Computed values

## tetragonal Ni₃Pt (space group I4/mmm)
r²SCAN results
density of states within about 0.4 eV of the Fermi energy: 1.114 states/eV per atom
near-EF spin polarization: -72.26 %
maximum spin magnetic moment on a single atom: 0.868 μB
mL (most magnetic element): 0.036 μB

## AgCu6In (space group P-6m2)
r²SCAN results
volume per atom: 13 Å^3/atom

## tetragonal Fe₂PtPdSiGe (space group P4mm), superlattice, 2/2 stacking
PBEsol results
D_calc: 10.79 g/cc
average nearest-neighbor distance: 2.390 Å
lattice constant a: 3.556 Å
lattice parameter c: 12.51 Å
mean Si–neighbor distance (9 nearest neighbors): 2.459 Å
mean Ge–neighbor distance (9 nearest neighbors): 2.508 Å

## Pd4AgAuSn2 (space group P4/mmm), 1 + 1 superlattice
LDA results
density of states within about 0.4 eV of the Fermi energy: 0.409 states/eV per atom

## tetragonal FeCo₂Ir₂ZnGa₂ (space group P4mm), superlattice, 1/1 stacking
PBEsol results
D_calc: 12.78 g/cc
average nearest-neighbor distance: 2.482 Å
lattice constant a: 4.138 Å
lattice parameter c: 5.790 Å
mean Ir–neighbor distance (8 nearest neighbors): 2.588 Å
mean Co–neighbor distance (8 nearest neighbors): 2.466 Å

## cubic ordered V₃Al₀.₅Ga₀.₅ (space group Pm3̄), superlattice, 1/1 stacking
AM05 results
remark: doubtful
total magnetic moment per atom: 0.0 μB/atom

## Ca2PdIrIn (space group Pmmm), 1 + 1 superlattice
r²SCAN results
volume per atom: 23 Å^3/atom

## tetragonal Hf₂Ru (space group P4/mmm)
r²SCAN results
calculated bandgap energy: 0.0 eV